Within LAK, a neutral Mg vacancy (site 4 of 5) in CaMg14Hf (space group P4/mmm) (32-atom cell, from the pure elements) (remark: doubtful: it includes the strain energy of another functional's geometry) is found to have a formation energy of 1.5 eV.
Within DFT (PBEsol), TiVO4 (space group P21/m) is found to have a volume of 16 A^3/atom.
A neutral Ge monovacancy (V_Ge) (next to 4 Ge) in Ge2C (space group P2_1) (24-atom host supercell, Ge-rich regime) was studied in DFT (PBEsol), where its formation energy equals 0.3 eV.
Within DFT (PBEsol), the (001) surface plane of NiIrMo2Ge2 (space group P-4m2) (6.3 Å thick) is found to have a calculated bandgap of 0.0 eV.
In substituting for Hg in SrHgO2 (space group R-3m) (1 in 7) was studied in MACE-MPA-0 (machine-learned potential), where its substitution energy E_sub equals -0.4 eV.
Within MS-PBEl, InAg6Sb (space group I4/mmm) is found to have a ΔHf of 0.0 eV atom⁻¹.
The (110) surface plane of cubic cesium potassium antimonide (12.1 Å thick) was studied in DFT-LDA, where its EA equals 2.4 eV. Experiment gives CsK2Sb (cubic, Fm-3m) an electron affinity of 1.1 eV (p-type).
A neutral Ga monovacancy (V_Ga) (12-fold site) in Ga5Rh2 (space group P-1) (28-atom host supercell, Rh-rich regime) was studied in r2SCAN+SOC (remark: doubtful: it includes the strain energy of another functional's geometry), where its formation energy equals 0.4 eV.
Within r2SCAN+D3(BJ)-ATM, a neutral Li interstitial in Ge2VF8 (space group C2/m) (33-atom cell) is found to have a net spin magnetisation per cell of 4 μB and a highest spin moment of any atom of 1.557 μB.
InCsF3 (space group R-3) was studied in DFT (PBEsol), where its calculated largest eigenvalue gap in the neighborhood of the Fermi level equals 2.856 eV and its calculated HOMO-LUMO gap equals 2.856 eV.
A neutral In monovacancy (V_In) (site 8 of 8) in In8TeS3Se4 (space group Pm) (32 atoms/cell) was studied in DFT-LDA, where its calculated largest eigenvalue gap in the neighborhood of the Fermi level equals 0.488 eV and its calculated HOMO-LUMO gap equals 0.000 eV.
A Zr atom occupying a Ti lattice site (Zr_Ti) (site 1 of 2) in RhTi3 (space group Cmcm) (substituted fraction x = 1/24) was studied in HSE06 hybrid DFT (remark: doubtful: it includes the strain energy of another functional's geometry), where its substitution energy E_sub equals 0.8 eV.